compound  space group  case  functional  remark  result
Au3Cu  I4/mmm  (100) surface, 9.9 Å film  LDA (VWN)  -  DOS within ~0.2 eV of E$_F$ 0.270 states/eV per atom
Ti$_2$CO  I4$_1$/amd  -  vdW-DF2  -  DOS within ~0.2 eV of E$_F$ 0.405 states/eV per atom
Pd$_2$AgSn$_4$  R$\bar{3}$m  (10$\bar{1}$1) facet, t$_{film}$ = 3.7 Å  r2SCAN+D3(BJ)  doubtful  DOS within ~0.2 eV of E$_F$ 0.679 states/eV per atom
Ni$_2$Se$_3$  R$\bar{3}$c  (10$\bar{1}$1) facet, t$_{film}$ = 5.0 Å  r²SCAN  -  DOS within ~0.2 eV of E$_F$ 0.680 states/eV per atom
CaY$_2$Ru  -  thin film exposing the (110) face, ≈10-Å-thick layer, indices in the ordered crystal's lattice basis  rev-vdW-DF2  -  DOS within ~0.2 eV of E$_F$ 0.969 states/eV per atom
Sc$_3$Rh$_4$Zn  R$\bar{3}$m  (10$\bar{1}$0) facet, t$_{film}$ = 6.4 Å  r²SCAN  -  DOS within ~0.2 eV of E$_F$ 0.441 states/eV per atom
MnFe$_4$PtNi$_2$  Cm  (010) facet, t$_{film}$ = 6.8 Å  optPBE-vdW  -  DOS within ~0.2 eV of E$_F$ 0.991 states/eV per atom; spin polarization P close to the Fermi level -49.52 %; largest single-site spin moment (m$_{max}$) 3.943 μ_B
Cu$_{11}$Al  P$\bar{6}$2m  (10$\bar{1}$0) facet, t$_{film}$ = 11.4 Å  r²SCAN  doubtful  DOS within ~0.2 eV of E$_F$ 0.347 states/eV per atom